Crystal  Symmetry  Method  Result
Al4Si4Te3Se  #6  r2SCAN+rVV10  density ρ 3.590 g cm⁻³; mean nearest-neighbour distance 2.472 Å; lattice parameter along the a axis 6.828 Å; b lattice parameter 3.948 Å; c-axis length 11.92 Å; angle between the a and c axes of the conventional cell 101.0 deg
PbCu2S2Se  #8  r²SCAN  density ρ 5.984 g cm⁻³; mean nearest-neighbour distance 2.353 Å; mean Pb–neighbor distance (4 nearest neighbors) 2.720 Å
intermetallic Fe6Co6NiPd  #38  GGA-PBEsol  density ρ 9.031 g cm⁻³; mean nearest-neighbour distance 2.401 Å; lattice parameter along the a axis 3.896 Å; b lattice parameter 3.896 Å; c-axis length 20.68 Å; mean Pd–neighbor distance (14 nearest neighbors) 2.676 Å
CdHgZn2Se4 (cadmium mercury zinc selenide)  #6  GGA-PBEsol  density ρ 6.236 g cm⁻³; mean nearest-neighbour distance 2.488 Å; lattice parameter along the a axis 5.873 Å; b lattice parameter 4.133 Å; c-axis length 8.334 Å; angle between the a and c axes of the conventional cell 90.06 deg
intermetallic Pt6Ag3AuCu4  #1  r²SCAN  density ρ 15.58 g cm⁻³; mean nearest-neighbour distance 2.643 Å; lattice parameter along the a axis 4.862 Å; b lattice parameter 7.137 Å; c-axis length 7.138 Å; mean Ag–neighbor distance (12 nearest neighbors) 2.787 Å
intermetallic V4Co4Ni  #139  r²SCAN  density ρ 8.121 g cm⁻³; mean nearest-neighbour distance 2.432 Å; lattice parameter along the a axis 7.765 Å; c-axis length 3.379 Å; mean Co–neighbor distance (12 nearest neighbors) 2.503 Å; mean Ni–neighbor distance (12 nearest neighbors) 2.463 Å
Cd2RbCsOSe2  #2  HSE06  density ρ 5.037 g cm⁻³; mean nearest-neighbour distance 2.556 Å; lattice parameter along the a axis 7.038 Å; b lattice parameter 7.715 Å; c-axis length 8.712 Å; mean Cs–neighbor distance (2 nearest neighbors) 3.183 Å
intermetallic Pt4ZnAu3  #42  r²SCAN  density ρ 18.75 g cm⁻³; mean nearest-neighbour distance 2.762 Å; lattice parameter along the a axis 5.604 Å; b lattice parameter 7.948 Å; c-axis length 11.42 Å; mean Zn–neighbor distance (12 nearest neighbors) 2.819 Å